{"compound": "Y₂Fe₃Al", "space_group": "No. 166", "system": "neutral Fe_Al defect, 24-atom supercell", "method": "GGA-PBEsol", "density of states within about 0.4 eV of the Fermi energy [states/eV per atom]": 1.006, "spin polarization near the Fermi level [%]": -31.31, "max. atomic spin moment ms [μ_B]": 1.766}
{"compound": "Zr₂AgIn", "space_group": "No. 139", "system": "neutral Vac_Ag defect, 32-atom supercell", "method": "r2SCAN+SOC", "density of states within about 0.4 eV of the Fermi energy [states/eV per atom]": 0.942}
{"compound": "CsCl-type RhIn", "space_group": "No. 221", "method": "vdW-DF-cx", "density of states within about 0.4 eV of the Fermi energy [states/eV per atom]": 0.517}
{"compound": "Fe₃CoAl₄", "space_group": "No. 123", "method": "BEEF-vdW", "density of states within about 0.4 eV of the Fermi energy [states/eV per atom]": 0.934, "spin polarization near the Fermi level [%]": -54.62, "max. atomic spin moment ms [μ_B]": 0.735}
{"compound": "BaFe2Al9", "space_group": "P6/mmm", "system": "neutral Fe vacancy, 24-atom cell", "method": "GGA-PBEsol", "density of states within about 0.4 eV of the Fermi energy [states/eV per atom]": 0.421}
{"compound": "PtAuAl₂", "space_group": "No. 14", "method": "r²SCAN", "density of states within about 0.4 eV of the Fermi energy [states/eV per atom]": 0.217}
{"compound": "CmPd3", "space_group": "Pm-3m", "system": "neutral Pd vacancy, 32-atom cell", "method": "GGA-PBEsol", "remark": "doubtful", "density of states within about 0.4 eV of the Fermi energy [states/eV per atom]": 0.576}
{"compound": "Ti3Al", "space_group": "I4/mmm", "system": "neutral Al vacancy, 36-atom cell", "method": "r²SCAN", "density of states within about 0.4 eV of the Fermi energy [states/eV per atom]": 1.053}
{"compound": "MgPt₂In", "space_group": "No. 139", "system": "neutral Vac_Mg defect, 32-atom supercell", "method": "OFR2", "density of states within about 0.4 eV of the Fermi energy [states/eV per atom]": 0.282}
{"compound": "SrCo₂Al₉", "space_group": "No. 191", "system": "Zn_Co defect, 1/4 substitution", "method": "SG4", "density of states within about 0.4 eV of the Fermi energy [states/eV per atom]": 0.307}
{"compound": "θ-TaN", "space_group": "P-6m2", "system": "V substituting for Ta, 1 in 18", "method": "r²SCAN", "density of states within about 0.4 eV of the Fermi energy [states/eV per atom]": 0.045}
{"compound": "Mn4PAs3", "space_group": "Pm", "method": "HSE", "density of states within about 0.4 eV of the Fermi energy [states/eV per atom]": 0.416, "spin polarization near the Fermi level [%]": -21.86, "max. atomic spin moment ms [μ_B]": 3.188}
{"compound": "HfZrMoIr", "space_group": "F-43m", "system": "neutral Mo-on-Hf antisite, 32-atom cell", "method": "HSE", "density of states within about 0.4 eV of the Fermi energy [states/eV per atom]": 0.510}
{"compound": "NbTi₃Si₃Ge", "space_group": "No. 6", "system": "neutral Vac_Si defect (site 2 of 3), 32-atom supercell", "method": "GGA-PBEsol", "density of states within about 0.4 eV of the Fermi energy [states/eV per atom]": 0.667}
{"compound": "Pd₆Sn₂Te", "space_group": "No. 189", "system": "neutral Vac_Sn defect, 27-atom supercell", "method": "r2SCAN+SOC", "density of states within about 0.4 eV of the Fermi energy [states/eV per atom]": 0.322}
{"compound": "P₂Te₃", "space_group": "No. 12", "method": "r2SCAN+D3(BJ)", "density of states within about 0.4 eV of the Fermi energy [states/eV per atom]": 0.174, "Voigt–Reuss–Hill shear modulus [GPa]": 23.96, "VRH Young's modulus [GPa]": 58.93, "ν_VRH": 0.230}
{"compound": "Nb₂GaC MAX phase", "method": "HSE", "density of states within about 0.4 eV of the Fermi energy [states/eV per atom]": 0.330}
{"compound": "Pd₈Ge", "space_group": "No. 139", "system": "neutral Ge_Pd defect (next to 2 Ge and 10 Pd), 27-atom supercell", "method": "r²SCAN", "density of states within about 0.4 eV of the Fermi energy [states/eV per atom]": 0.830}
{"compound": "Ba₂TiRuO₆", "space_group": "No. 65", "system": "Cs_Ba defect, 1/6 substitution", "method": "r²SCAN", "density of states within about 0.4 eV of the Fermi energy [states/eV per atom]": 0.171, "spin polarization near the Fermi level [%]": -54.83, "total spin moment per cell [μ_B]": 7.125, "max. atomic spin moment ms [μ_B]": 1.276}
{"compound": "Hf₅AlSn₂", "space_group": "No. 15", "method": "HSE12s", "density of states within about 0.4 eV of the Fermi energy [states/eV per atom]": 0.654}
{"compound": "C54 TiSi₂", "system": "Mo_Si defect, 1/24 substitution", "method": "GGA-PBEsol", "density of states within about 0.4 eV of the Fermi energy [states/eV per atom]": 0.424}
{"compound": "Ti₅Ta", "space_group": "No. 189", "system": "Mo_Ta defect, 1/6 substitution", "method": "GGA-PBEsol", "density of states within about 0.4 eV of the Fermi energy [states/eV per atom]": 1.422}
{"compound": "Sc4RhPd2Ga", "space_group": "R-3m", "system": "In substituting for Ga, 1 in 4", "method": "r²SCAN", "density of states within about 0.4 eV of the Fermi energy [states/eV per atom]": 0.559}
{"compound": "BaSrMg5Ag5", "space_group": "Pmmm", "method": "BEEF-vdW", "density of states within about 0.4 eV of the Fermi energy [states/eV per atom]": 0.522, "E_mix (ref. Sr₂Mg₅Ag₅ and Ba₂Mg₅Ag₅, both Pmmm) [meV per atom]": 0.088}